DFT results

gas-phase ion-pair formation e⁻ + MoO2Cl2(py) → MoOCl2(py)⁺ + O⁻ + e⁻, py: pyridine by PBE0-D3(BJ)//ωB97X-D3(BJ) (remark: not checked against measurements) -> thermochemical onset at 0 K 10.92 eV
normal-density amorphous SiO2 generated by bond switching, one CO2 molecule, bottleneck of one cell, ring = 7 Si + 7 O, d(bottleneck center–nearest atom) = 2.42 Å in the unperturbed host, guest–host d_min = 2.55 Å for C···O by rev-vdW-DF2 on r2SCAN+rVV10 geometries (remark: not checked against measurements; the glass is a bond-switching model) -> energy barrier for permeation from the gas phase to the highest saddle point on the most favourable path through the glass 0.77 eV, percolation barrier for diffusion through the glass, measured from the deepest site 1.17 eV
gaseous CFBr2⁺, singlet, cation of: dibromofluoromethyl radical by ωB97X-D3(BJ) -> d(C–F) 1.269 Å, C(center)–Br(ligand) distance 1.789 Å, Br–C–Br angle 124 deg, bond angle ∠(Br–C–F) 118 deg
the reaction TiCpCl3* + H* → TiCpCl2* + HCl* on Si-terminated C49-TiSi2(021) (axes a < c < b) by r2SCAN+rVV10//rev-vdW-DF2 (remark: this method puts whole depositions too far uphill; the surface itself rearranges) -> reaction energy with each species adsorbed separately 0.02 eV
amorphous InGaZnO_x (In/Ga/Zn molar ratio 3/1/1), O atom (of a hydroxyl; neighbours In at 2.28 Å (which has 6 O), In at 2.30 Å (6 O), In at 2.31 Å (6 O); H at 0.977 Å; 0.98 Å from the defect) at interstitial H (charge +1; as a hydroxyl; nearest metals In at 2.6 Å, Zn at 2.7 Å, In at 2.7 Å, Ga at 2.7 Å and In at 2.8 Å) by LAK on r2SCAN geometries (remark: such values missed their lab check; a learned potential made the glass) -> ¹⁷O quadrupolar coupling constant C_Q -6.61 MHz, EFG tensor asymmetry 0.19
clean Pt(111) surface, reaction Ru(tmm)(CO)3 → C7H5O3Ru* + H* (by C-H scission; Ru(tmm)(CO)3 = tricarbonyl(trimethylenemethane)ruthenium) at a full inhibitor layer of aniline (bound by aniline → aniline*; 1.8 per nm²), 1.67 nm² supercell, gas pressure 10 Pa by transition-state theory on r2SCAN+rVV10 (remark: not checked against measurements; from a constrained structure, not a true saddle; the inhibitors move aside, over an unknown barrier; the top may be a constrained point on the way into the layer; with estimated vibrations) -> lg(A/s⁻¹) for the forward reaction of the adsorbed reactant, T = 250 °C 12.1, base-10 logarithm of the unimolecular rate constant from the adsorbed state in s⁻¹ at 250 °C 6.1
gas-phase ion-pair formation e⁻ + SiF2(NHMe) → SiF2⁻ + NHMe⁺ (rearranged) + e⁻ by ωB97M-V//ωB97X-D3(BJ) (remark: not checked against measurements) -> thermochemical onset at 0 K 7.84 eV
the gas-phase reaction MoO2Cl2 → MoOCl2 + O by r2SCAN-D4//PBE0-D3(BJ) (remark: not checked against measurements) -> BDE at 298 K 624.8 kJ mol⁻¹
amorphous ternary oxide containing gallium and zinc in a mole ratio of 5 to 1, O atom (bonded to 3 Ga; 3.63 Å from the defect) at an O vacancy (charge 0; the missing O was bonded to 3 Ga; nearest metals Ga at 1.5 Å, Ga at 1.9 Å, Ga at 2.5 Å, Ga at 3.1 Å and Ga at 3.5 Å) by r2SCAN (remark: not checked against measurements; a learned potential made the glass; with the core hole its sign may differ) -> initial-state O 1s core-level binding energy shift relative to the O average in the defect-free film -0.59 eV, initial-state O 1s core-level binding energy shift relative to the same atom in the defect-free structure -0.16 eV
Cu on Ru's site in amorphous Ru46W28N26, mean over sites by RPBE on r2SCAN geometries (remark: not checked against measurements; a learned potential made the glass; only 2 sites gave a value) -> substitution energy with bulk Cu and bulk Ru as reference states 0.45 eV
the reaction Mo(CH3NCH2)(N(CH3)2)* → Mo(N(CH3)2)* + CH3NCH2* on Mo(321) by optB88-vdW//rev-vdW-DF2 (remark: this method puts whole depositions too far uphill) -> reaction energy with each species adsorbed separately 0.20 eV
detachment of the CCH2CH2CHCHCH2CH2CH ring from Ru(cyclo[CCH2CH2CHCHCH2CH2CH])* on Ru(0001), with both the ring and Ru remaining adsorbed by harmonic transition-state theory on optB88-vdW//rev-vdW-DF2 (remark: the same calculation in rev-vdW-DF2 missed its lab check on barriers; only an estimate, as no saddle converged) -> base-10 logarithm of the forward reaction rate constant in s⁻¹ at 200 °C 2.7, base-10 logarithm of the forward reaction rate constant in s⁻¹ at 300 °C 4.5, base-10 logarithm of the forward reaction rate constant in s⁻¹ at 400 °C 5.8, log10 kb (s⁻¹ per site, unit coverages) at 300 °C 5.0